Computed values

BiSb3SeTe5 (space group Cm), neutral Sb interstitial, 30-atom cell, from the pure elements / PBE+D3(BJ) / formation energy 2.31 eV
monoclinic ZnHfO2F2 (space group Cm, #8) / DFT (PBEsol) (remark: doubtful) / hole effective mass (harmonic mean over directions) 3.073 m_0
monoclinic InAlO3 (space group C2/m, #12), neutral indium on the aluminum site (InAl), supercell of 30 atoms / PBE0@PBE / calculated widest band gap in the vicinity of the Fermi level 4.793 eV / calculated energy of the lowest unoccupied state relative to the highest occupied state 4.793 eV
trigonal SnGe3 (space group P3m1, #156) / DFT (PBEsol) / density of electronic states g(E) within roughly 0.4 eV on either side of the Fermi level 0.119 states/eV per atom
orthorhombic Pt2GeSi (space group Pmc21, #26), neutral silicon on the germanium site (SiGe), pure-element reservoirs, 32-atom supercell / MACE-MPA-0 (machine-learned potential) / formation energy -0.53 eV
hexagonal WAl5 (space group P6322, #182), silicon substitutional on aluminum (SiAl) (site 2 of 3), 1 out of 30 / DFT (PBE) / density of electronic states g(E) within roughly 0.4 eV on either side of the Fermi level 0.213 states/eV per atom
GaAl, (10-10)-oriented film, around 8 Å thick, {211} surface in the parent cubic setting / DFT (PBE) / workfunction 4.13 eV
Mg2Zn (space group C2/m), (001) surface, 14.2 Å film / MACE-MPA-0 (machine-learned potential) / specific surface energy 0.68 J m-2
Si3N4, (0001)-oriented film, approx. thickness 7 Å, Sb instead of the outermost N / DFT (PBEsol) / calculated direct gap E_g,dir 1.522 eV
monoclinic GaAlS3 (space group C2/m, #12), neutral gallium on the aluminum site (GaAl), supercell of 30 atoms / PBEsol+D3 / calculated widest band gap in the vicinity of the Fermi level 1.273 eV / calculated energy of the lowest unoccupied state relative to the highest occupied state 1.273 eV
wurtzite ZnTe, (10-10)-oriented surface, 3.7-Å-thick slab / PBE+D3(BJ) (remark: doubtful: it includes the strain energy of another functional's geometry) / specific surface energy 0.45 J m-2 [measured: ZnTe (F-43m): surface energy = 0.56 J/m² ((110) face, fracture energy, fracture experiments)]
tetragonal Ba2WTeO8 (space group I-4, #82) / DFT (PBEsol) (remark: doubtful) / hole effective mass (harmonic mean over directions) 3.227 m_0
rhombohedral MgZnTe2 (space group R3m, #160), gallium substitutional on zinc (GaZn) (site 1 of 2), 1 out of 8 / r2SCAN+D3(BJ)-ATM (remark: doubtful: the moment doesn't fit the electron count, so bands are partly filled on this k-mesh) / total magnetic moment per cell 0.596 μ_B / largest local spin magnetic moment μ_spin 0.139 μ_B
tetragonal ReMoO6 (space group P4mm, #99), vanadium substitutional on molybdenum, 1 out of 4 / DFT (r2SCAN) / density of electronic states g(E) within roughly 0.4 eV on either side of the Fermi level 0.162 states/eV per atom
triclinic Si3GeN4O2 (space group P1, #1) / MACE-MPA-0 (machine-learned potential) / modulus of rigidity (Hill average) 79.86 GPa / Hill Young's modulus E_H 193.4 GPa / mixing enthalpy with respect to Cmc21 Si2N2O and Cmc21 Ge2N2O 2.099 meV atom⁻¹ / Hill-averaged Poisson ratio 0.211 / speed of sound (longitudinal, polycrystalline) 8.242 km s⁻¹ / aggregate shear-wave velocity V_S 4.989 km s⁻¹
cubic CuAl3 (space group Pm-3m, #221), (111)-oriented surface, 6.7-Å-thick slab / DFT (LDA) / workfunction 4.28 eV